Er5Ni2In4 (space group Pbam) by r²SCAN => Er 5d PDOS at E_F (states/eV/Er atom) 0.71, Ni 3d PDOS at E_F (states/eV/Ni atom) 0.28, In 5s PDOS at E_F (states/eV/In atom) 0.031, In 5p PDOS at E_F (states/eV/In atom) 0.36
intermetallic La6CoNiAg2 (space group R-3) by r²SCAN => La 5d PDOS at E_F (states/eV/La atom) 1.22, La 4f PDOS at E_F (states/eV/La atom) 0.12, Co 3d PDOS at E_F (states/eV/Co atom) 0.38, Ni 3d PDOS at E_F (states/eV/Ni atom) 0.31, Ag 4d PDOS at E_F (states/eV/Ag atom) 0.046
HfZr2Au (space group P4/mmm) by r²SCAN => Hf 5d PDOS at E_F (states/eV/Hf atom) 0.36, Zr 4d PDOS at E_F (states/eV/Zr atom) 0.85, Au 5d PDOS at E_F (states/eV/Au atom) 0.048
Ca2IrPdSn4 (space group Amm2) by r²SCAN => Ca 3d PDOS at E_F (states/eV/Ca atom) 0.25, Ir 5d PDOS at E_F (states/eV/Ir atom) 0.45, Pd 4d PDOS at E_F (states/eV/Pd atom) 0.18, Sn 5s PDOS at E_F (states/eV/Sn atom) 0.082, Sn 5p PDOS at E_F (states/eV/Sn atom) 0.31
LaMnO3 (space group C2/c) by r2SCAN+U => La 5d PDOS at E_F (states/eV/La atom) 0.003, La 4f PDOS at E_F (states/eV/La atom) 0.003, Mn 3d PDOS at E_F (states/eV/Mn atom) 0.13, O 2p PDOS at E_F (states/eV/O atom) 0.037
intermetallic Zn2In2Ga3 (space group C2/m) by r²SCAN => Zn 3d PDOS at E_F (states/eV/Zn atom) 0.011, In 5s PDOS at E_F (states/eV/In atom) 0.13, In 5p PDOS at E_F (states/eV/In atom) 0.29, Ga 4s PDOS at E_F (states/eV/Ga atom) 0.11, Ga 4p PDOS at E_F (states/eV/Ga atom) 0.30
Ta2BP (space group P63/mmc) by r²SCAN => Ta 5d PDOS at E_F (states/eV/Ta atom) 0.35, B 2p PDOS at E_F (states/eV/B atom) 0.052, P 3p PDOS at E_F (states/eV/P atom) 0.051
yttrium bismuth telluride Y6Bi5Te (space group C2/m) by r2SCAN+rVV10 => Y 4d PDOS at E_F (states/eV/Y atom) 0.33, Bi 6s PDOS at E_F (states/eV/Bi atom) 0.001, Bi 6p PDOS at E_F (states/eV/Bi atom) 0.060, Te 5s PDOS at E_F (states/eV/Te atom) 0.001, Te 5p PDOS at E_F (states/eV/Te atom) 0.039
Ca2AgAu (space group Amm2) by r²SCAN => Ca 3d PDOS at E_F (states/eV/Ca atom) 0.57, Ag 4d PDOS at E_F (states/eV/Ag atom) 0.031, Au 5d PDOS at E_F (states/eV/Au atom) 0.044
Hf4C2S (space group R-3m) by r²SCAN => Hf 5d PDOS at E_F (states/eV/Hf atom) 0.37, C 2p PDOS at E_F (states/eV/C atom) 0.068, S 3p PDOS at E_F (states/eV/S atom) 0.031
intermetallic HfNbMnCo (space group F-43m) by r²SCAN => Hf 5d PDOS at E_F (states/eV/Hf atom) 0.31, Nb 4d PDOS at E_F (states/eV/Nb atom) 0.52, Mn 3d PDOS at E_F (states/eV/Mn atom) 0.46, Co 3d PDOS at E_F (states/eV/Co atom) 0.25
intermetallic YNiCu (space group Pmma) by r²SCAN => Y 4d PDOS at E_F (states/eV/Y atom) 0.81, Ni 3d PDOS at E_F (states/eV/Ni atom) 0.54, Cu 3d PDOS at E_F (states/eV/Cu atom) 0.090
Tl3ThNp2Te6 (space group C2/m) by r2SCAN+rVV10 => Tl 6s PDOS at E_F (states/eV/Tl atom) 0.005, Tl 6p PDOS at E_F (states/eV/Tl atom) 0.034, Th 6d PDOS at E_F (states/eV/Th atom) 0.55, Th 5f PDOS at E_F (states/eV/Th atom) 0.34, Np 6d PDOS at E_F (states/eV/Np atom) 0.60, Np 5f PDOS at E_F (states/eV/Np atom) 0.73
MoFe4Ir (space group F-43m) by r²SCAN => Mo 4d PDOS at E_F (states/eV/Mo atom) 1.08, Fe 3d PDOS at E_F (states/eV/Fe atom) 0.61, Ir 5d PDOS at E_F (states/eV/Ir atom) 0.73
gadolinium ruthenium silicide GdRuSi (space group P4/nmm) by r²SCAN => Gd 5d PDOS at E_F (states/eV/Gd atom) 0.66, Gd 4f PDOS at E_F (states/eV/Gd atom) 0.022, Ru 4d PDOS at E_F (states/eV/Ru atom) 0.38, Si 3p PDOS at E_F (states/eV/Si atom) 0.23
intermetallic Ti2Ni2Zn (space group P4/mbm) by r²SCAN => Ti 3d PDOS at E_F (states/eV/Ti atom) 0.94, Ni 3d PDOS at E_F (states/eV/Ni atom) 0.27, Zn 3d PDOS at E_F (states/eV/Zn atom) 0.017
intermetallic Sr2Bi3 (space group Immm) by r2SCAN+rVV10 => Sr 4d PDOS at E_F (states/eV/Sr atom) 0.23, Bi 6s PDOS at E_F (states/eV/Bi atom) 0.035, Bi 6p PDOS at E_F (states/eV/Bi atom) 0.57
intermetallic Ni2RuZn (space group P4/mmm) by r²SCAN => Ni 3d PDOS at E_F (states/eV/Ni atom) 0.60, Ru 4d PDOS at E_F (states/eV/Ru atom) 1.24, Zn 3d PDOS at E_F (states/eV/Zn atom) 0.008
In3SbS2 (space group Pmn21) by r2SCAN+rVV10 => In 5s PDOS at E_F (states/eV/In atom) 0.23, In 5p PDOS at E_F (states/eV/In atom) 0.12, Sb 5s PDOS at E_F (states/eV/Sb atom) 0.044, Sb 5p PDOS at E_F (states/eV/Sb atom) 0.26, S 3p PDOS at E_F (states/eV/S atom) 0.21
intermetallic BaMg5Au3 (space group Cmcm) by r²SCAN => Ba 5d PDOS at E_F (states/eV/Ba atom) 1.12, Au 5d PDOS at E_F (states/eV/Au atom) 0.048
intermetallic Zn2Sn (space group Imm2) by r²SCAN => Zn 3d PDOS at E_F (states/eV/Zn atom) 0.009, Sn 5s PDOS at E_F (states/eV/Sn atom) 0.042, Sn 5p PDOS at E_F (states/eV/Sn atom) 0.47
intermetallic TaBe3 (space group R-3m) by r²SCAN => Ta 5d PDOS at E_F (states/eV/Ta atom) 0.59
magnesium protactinium oxide MgPa4O10 (space group I4/m) by r²SCAN => Pa 6d PDOS at E_F (states/eV/Pa atom) 0.073, Pa 5f PDOS at E_F (states/eV/Pa atom) 1.37, O 2p PDOS at E_F (states/eV/O atom) 0.020
lanthanum ruthenium silicide LaRu3Si2 (space group P6/mmm) by r²SCAN => La 5d PDOS at E_F (states/eV/La atom) 0.41, La 4f PDOS at E_F (states/eV/La atom) 0.039, Ru 4d PDOS at E_F (states/eV/Ru atom) 0.21, Si 3p PDOS at E_F (states/eV/Si atom) 0.11
calcium magnesium iridium germanide Ca2MgIr3Ge4 (space group P-4m2) by r²SCAN => Ca 3d PDOS at E_F (states/eV/Ca atom) 0.42, Ir 5d PDOS at E_F (states/eV/Ir atom) 0.64, Ge 4s PDOS at E_F (states/eV/Ge atom) 0.034, Ge 4p PDOS at E_F (states/eV/Ge atom) 0.49
intermetallic TaAu3Zn2 (space group P4/mmm) by r²SCAN => Ta 5d PDOS at E_F (states/eV/Ta atom) 0.86, Au 5d PDOS at E_F (states/eV/Au atom) 0.082, Zn 3d PDOS at E_F (states/eV/Zn atom) 0.005
intermetallic Sc5Pd6In (space group Immm) by r²SCAN => Sc 3d PDOS at E_F (states/eV/Sc atom) 0.66, Pd 4d PDOS at E_F (states/eV/Pd atom) 0.19, In 5s PDOS at E_F (states/eV/In atom) 0.076, In 5p PDOS at E_F (states/eV/In atom) 0.55
intermetallic Zr2Cu2Al (space group Cmmm) by r²SCAN => Zr 4d PDOS at E_F (states/eV/Zr atom) 1.17, Cu 3d PDOS at E_F (states/eV/Cu atom) 0.16, Al 3p PDOS at E_F (states/eV/Al atom) 0.39
strontium gold germanide SrAu11Ge (space group C2/m) by r²SCAN => Sr 4d PDOS at E_F (states/eV/Sr atom) 0.30, Au 5d PDOS at E_F (states/eV/Au atom) 0.080, Ge 4s PDOS at E_F (states/eV/Ge atom) 0.095, Ge 4p PDOS at E_F (states/eV/Ge atom) 0.46
intermetallic Y3Pd2Al9 (space group Immm) by r²SCAN => Y 4d PDOS at E_F (states/eV/Y atom) 0.61, Pd 4d PDOS at E_F (states/eV/Pd atom) 0.17, Al 3p PDOS at E_F (states/eV/Al atom) 0.16
palladium gold phosphide Pd8Au2P (space group Immm) by r²SCAN => Pd 4d PDOS at E_F (states/eV/Pd atom) 0.32, Au 5d PDOS at E_F (states/eV/Au atom) 0.17, P 3p PDOS at E_F (states/eV/P atom) 0.35
intermetallic ZnInGa6 (space group P4/mmm) by r²SCAN => Zn 3d PDOS at E_F (states/eV/Zn atom) 0.011, In 5s PDOS at E_F (states/eV/In atom) 0.13, In 5p PDOS at E_F (states/eV/In atom) 0.22, Ga 4s PDOS at E_F (states/eV/Ga atom) 0.12, Ga 4p PDOS at E_F (states/eV/Ga atom) 0.25